Computed values

Calculations on monoclinic C11H13BrO (P21) with r2SCAN + SOC yield a valence spin splitting of 2 meV and a conduction spin splitting of 1 meV. Calculations on cubic HfNiRhGa (F-43m) with r2SCAN (remark: metallic, and in good metals electrons carry most of the heat) yield a bulk over shear modulus of 4.24, a longitudinal sound speed of 4.61 km/s, a transverse sound speed of 1.95 km/s, a mean sound speed of 2.21 km/s, a Debye temperature of 269 K and a minimum lattice thermal conductivity of 0.79 W/(m K). With r2SCAN, we obtain for orthorhombic MoPdPt (Pmmm) a mean Bader charge (Mo) of 0.99 e, a mean Bader charge (Pd) of -0.34 e and a mean Bader charge (Pt) of -0.65 e. Calculations on tetragonal Tl3Cu2Br2Cl5 (I4/mmm) with r2SCAN+U+rVV10 yield a quadrupole coupling size (Br) of 206 MHz and a highest NQR line (Br) of 103 MHz.